With HSE06, we obtain for a Hg_{Al} center in sapphire (aluminium oxide) (charge +2, spin 1/2, about C1 symmetry, nucleus: O with 3 Al at 1.89 to 2.02 Å and 1 Hg at 2.00 Å, 2.82 Å from the atom with the most spin) a smallest-magnitude principal value of the ¹⁷O hyperfine tensor of 0.85 MHz, a principal component of A(¹⁷O) with the second-largest magnitude of 1.16 MHz, an oxygen-17 hyperfine interaction tensor eigenvalue farthest from zero of -21.5 MHz and a core-polarization contribution to the ¹⁷O isotropic hyperfine coupling constant of 5.69 MHz.